compound  space group  case  functional  result
AlYBa2O5  P21/m, monoclinic  (10-1)-oriented surface  r2SCAN  specific surface energy 0.98 J/m²
Re3H  R-3c, rhombohedral  -  r2SCAN, with independent particles  thin-film extinction coefficient (k) at λ = 248 nm 3.85; film refractive index at 248 nm 2.79
Ge2ON2  Cmc21, orthorhombic  -  r2SCAN  shear modulus 66 GPa; E-modulus 157 GPa
HfMgSe2  P63/mmc, hexagonal  -  HSE06  computed minimum vertical gap between the valence and conduction bands 1.17 eV
Bi2Nb  I4/mcm, tetragonal  -  r2SCAN+rVV10  bulk modulus 97 GPa
ordered Zn6Ga0.5Al1.5Sb4Te5  P1, triclinic  -  G0W0 with spin-orbit coupling  computed band gap E_g 1.72 eV
pseudobrookite-type TiAl2O5  -  -  HSE06  computed band gap E_g 4.84 eV
PdNa2Rb4Ge2S8  P-1, triclinic  -  rev-vdW-DF2  computed band gap E_g 1.74 eV